First-principles data

the Hf-Zr-Nb compound HfZrNb4 in No. 216 (lattice parameters set to HfZrW4 values) was studied in PBEsol, where its theoretical energy gap equals 0.00 eV.